Computed values

When the surface reaction C₂H₄* + O* ⟶ CH₂CH* + OH* on the Rh(100) slab is calculated with harmonic transition-state theory on rev-vdW-DF2 (remark: this method missed its lab check on barriers), the log10 of the forward rate constant in s⁻¹ (200 °C, per site at unit coverages) is 1.7, the log10 of the forward rate constant in s⁻¹ (300 °C, per site at unit coverages) is 3.5, the log10 of the forward rate constant in s⁻¹ (400 °C, per site at unit coverages) is 4.7 and the log10 of the backward rate constant in s⁻¹ (300 °C, per site at unit coverages) is 1.9.

When the loss of one H atom from adsorbed CH₃OH to the Ir(211) surface, leaving CH₂OH* and H*, at a fluorine precoverage of 12.8 atoms per nm² (A = 1.09 nm²) is calculated with harmonic transition-state theory on r2SCAN+rVV10//rev-vdW-DF2 (remark: the same calculation in rev-vdW-DF2 missed its lab check on clean surfaces' barriers), the log10 of the forward rate constant in s⁻¹ (200 °C) is 8.4, the log10 of the forward rate constant in s⁻¹ (300 °C) is 9.1, the log10 of the forward rate constant in s⁻¹ (400 °C) is 9.6 and the log10 of the backward rate constant in s⁻¹ (300 °C, per site at unit coverages) is 9.5.

We ran harmonic transition-state theory on rev-vdW-DF2 on the reaction Ru(CH2CHCHCH2)(CO)3* → Ru(CH2CHCHCH2)(CO)2* + CO* on Ru(0001) precovered with 7.5 CO per nm² (1.59 nm² cell) (remark: this method missed its lab check on clean surfaces' barriers; the saddle has no imaginary mode on a rigid slab; may be too fast, as any rise to the separated fragments isn't counted) and found that its log10 of the forward rate constant in s⁻¹ (200 °C) is 12.4, its log10 of the forward rate constant in s⁻¹ (300 °C) is 12.5, its log10 of the forward rate constant in s⁻¹ (400 °C) is 12.5 and its log10 of the reaction probability per collision from the gas (300 °C, if the layer doesn't block it) is 0.0.